| formula | system | theory | remark | result |
|---|---|---|---|---|
| bare TiN(100) | Mo(CO)6 adsorbed on a full inhibitor layer of octylphosphonic acid (bound by OctPO3H2 → PC8H18O3* + ½ H2; 5.0 per nm²), less one molecule per cell,, 1.78 nm² cell | optB88-vdW//r2SCAN+rVV10 | not checked against measurements | ΔE$_{ads}$ for the molecularly adsorbed state (negative = stable) -0.70 eV |
| bare W(110) surface | NH3 adsorbed on a full inhibitor layer of aniline (bound by aniline → C6H6N* + ½ H2; 2.7 per nm²), A = 1.48 nm² per cell | RPBE//r2SCAN+rVV10 | r2SCAN+rVV10 missed its lab check on layers' densities and losses; includes a rearrangement of the surface | ΔE$_{ads}$ for the molecularly adsorbed state (negative = stable) 0.31 eV |
| bare Ru(0001) surface | reaction HfCp2Me2 → C12H15Hf* + H* (by C-H scission; HfCp2Me2 = bis(cyclopentadienyl)dimethylhafnium) at a full inhibitor layer of (dimethylamino)trimethylsilane (bound by SiMe3(NMe2) → SiC5H14N* + ½ H2; 1.9 per nm²), 1.57 nm² supercell, gas pressure 10 Pa | transition-state theory on optB88-vdW//r2SCAN+rVV10 | not checked against measurements; assumes that the H is carried off; the inhibitors move aside, over an unknown barrier; with estimated vibrations | log10 of the site-normalized net reaction rate in s⁻¹ at 150 °C, with competing channels neglected -0.4; log10 of the site-normalized net reaction rate in s⁻¹ at 250 °C, with competing channels neglected -1.0; log10 of the site-normalized net reaction rate in s⁻¹ at 350 °C, with competing channels neglected -1.4 |
| a-HfO$_{2}$ slab with 6.7 surface OH per nm² | reaction OH* + Hhfac → hfac* + H2O (Hhfac = hexafluoroacetylacetone (enol)), 1.19 nm² supercell, gas pressure 10 Pa | transition-state theory on r2SCAN+rVV10 | not checked against measurements; one patch of a glass that a learned potential made; other bonds change too | log10(ν$_{des}$ / s⁻¹) of the gaseous product at 250 °C 17.1; log10 of the desorption rate constant of the gaseous product in s⁻¹ at 250 °C -1.0 |
| a-Si$_{3}$N$_{4}$ with an areal density of 4.3 per nm² for NH$_{2}$ and 4.3 per nm² for NH | reaction N-H* + Hf(NMe2)4 → N-Hf(NMe2)3* + HNMe2 (Hf(NMe2)4 = tetrakis(dimethylamido)hafnium) at a full inhibitor layer of 1,2-ethanedithiol (bound by ethanedithiol + NH2* → C2H5S2* + NH3; 3.4 per nm²), 1.16 nm² supercell, gas pressure 10 Pa | transition-state theory on rev-vdW-DF2//r2SCAN+rVV10 | not checked against measurements; an unconfirmed saddle; its edge-sharing tetrahedra may be unusually reactive; one patch of a glass that a learned potential made; the reference layer relaxed to a lower form; the separated products may be too high; the slab has a lower form; with estimated vibrations | log10 of the site-normalized net reaction rate in s⁻¹ at 150 °C, with competing channels neglected -24.7; log10 of the site-normalized net reaction rate in s⁻¹ at 250 °C, with competing channels neglected -21.2; log10 of the site-normalized net reaction rate in s⁻¹ at 350 °C, with competing channels neglected -18.9 |
| bare Cu(111) | reaction Hf(NMe2)4 → C8H23HfN4* + H* (by C-H scission; Hf(NMe2)4 = tetrakis(dimethylamido)hafnium) at a full inhibitor layer of butanoic acid (bound by nPrCOOH → C4H7O2* + ½ H2; 6.1 per nm²), less one molecule per cell,, 1.48 nm² cell | rev-vdW-DF2//r2SCAN+rVV10 | not checked against measurements; a product has no bond to the surface, and might desorb; the inhibitors move aside, over an unknown barrier | energy of the adsorbed products relative to the separated reactants 0.88 eV |
| bare Mo(110) surface | reaction [C7H5O2]* + MoO2Cl2 → Cl* + [C7H5O2]MoO2Cl* at a full inhibitor layer of benzoic acid (bound by PhCOOH → C7H5O2* + ½ H2; 2.0 per nm²), A = 1.54 nm² per cell | optB88-vdW//r2SCAN+rVV10 | not checked against measurements; a lower path may exist; from a constrained structure, not a true saddle; the top may be a constrained point on the way into the layer | saddle-point energy relative to the isolated reactants -0.64 eV |
| amorphous MoO3 with 4.1 OH per nm² (a model of molybdenum's native oxide), carrying the product of O-H* + MoO2Br2 → O-MoO2Br* + HBr | reaction MoO2Br* + H2 → MoHO2* + HBr, 1.46 nm² cell | r2SCAN+rVV10 | one patch of a glass that a learned potential made; the precursor's own reaction is doubtful | q$_{Bader}$ of the reacting Mo atom at the transition state 2.56 e; q$_{Bader}$ of the reacting Br atom at the transition state -0.28 e |
| a-SiO$_{2}$ slab with 4.1 surface OH per nm² | reaction CCTBA → Co2(CO)5(C6H10)* + CO (CCTBA = dicobalt hexacarbonyl tert-butylacetylene) at a full inhibitor layer of (dimethylamino)trimethylsilane (bound by SiMe3(NMe2) + H* → SiC3H9* + C2H7N; 2.8 per nm²), A = 1.45 nm² per cell | rev-vdW-DF2//r2SCAN+rVV10 | not checked against measurements; from a constrained structure, not a true saddle; one patch of a glass that a learned potential made; the slab has a lower form | saddle-point energy relative to the isolated reactants 3.82 eV; activation barrier relative to the adsorbed state 4.37 eV; E$_{TS}$(inhibited) − E$_{TS}$(uninhibited), each at its best site 3.14 eV |
| wurtzite CoO(0001) with 5.7 bridging OH per nm² (a model of cobalt's native oxide), carrying the product of Ru(dmbd)(CO)3 → Ru(dmbd)(CO)2* + CO | reaction Ru(dmbd)(CO)2* + H2 → RuH(CO)2(dmbd·H)*, 1.40 nm² supercell, gas pressure 10 Pa | transition-state theory on HSE06-D3(BJ)//r2SCAN+rVV10 | not checked against measurements | log k (base 10, k in s⁻¹) for the surface reaction from the adsorbed state at 250 °C -2.0 |
| OH-terminated disordered RuO$_{2}$ layer on Ru(0001) at 3.8 OH/nm², modelling native ruthenium oxide | reaction O-H* + HfCpCl3 → O-HfCl3* + CpH (HfCpCl3 = trichloro(cyclopentadienyl)hafnium), A = 1.57 nm² per cell | rev-vdW-DF2//r2SCAN+rVV10 | not checked against measurements; its electronic state is in doubt; one patch of a glass that a learned potential made | energy of the adsorbed products relative to the separated reactants -1.03 eV; reaction energy to the fully separated products, referenced to the separated reactants -0.29 eV; reaction energy for desorption of the gaseous product 0.74 eV |
| a-Al$_{2}$O$_{3}$ slab with 7.2 surface OH per nm² | full inhibitor layer of trimethoxy(phenyl)silane (bound by SiPh(OMe)3 + H* → SiC8H11O2* + CH4O), 1.11 nm² supercell, coverage of 1.8 molecules/nm² | rev-vdW-DF2//r2SCAN+rVV10 | r2SCAN+rVV10 missed its lab check on layers' densities and losses; one patch of a glass that a learned potential made; sensitive to the site; the full layer is bonded otherwise than a lone molecule; the slab has a lower form | average ΔE of reaction per molecule -0.97 eV |